First-principles data

* Au3VSe4 [P-43m], -0.75% biaxial strain in the (110) plane: DFT-r2SCAN mean atomic volume 27.0 A^3/atom